H-covered Ge(001)-2×1, reaction GaCl3(g) + H* → GaCl2* + HCl(g) (exchange with a surface group; the two bonds swap partners) at a surface Ge atom, 2.56 nm² cell by r2SCAN+rVV10 → d(Ga–Ge) at the TS (bond formed) 2.53 Å, d(Cl–H) at the TS (bond formed) 1.62 Å, transition-state interatomic distance of the Ge–H bond broken in the reaction 1.93 Å, transition-state interatomic distance of the Ga–Cl bond broken in the reaction 2.40 Å, lower bound on the magnitude of the imaginary frequency at the transition state 778 1/cm
H-passivated Si(001)-(2×1), reaction GaCl3(g) + H* → GaCl2* + HCl(g) (exchange with a surface group; the two bonds swap partners) at a surface Ge atom next to Si, cell cross-section 2.36 nm² parallel to the surface by r2SCAN+rVV10 → d(Ga–Ge) at the TS (bond formed) 2.54 Å, d(Cl–H) at the TS (bond formed) 1.62 Å, transition-state interatomic distance of the Ge–H bond broken in the reaction 1.92 Å, transition-state interatomic distance of the Ga–Cl bond broken in the reaction 2.38 Å, lower bound on the magnitude of the imaginary frequency at the transition state 780 1/cm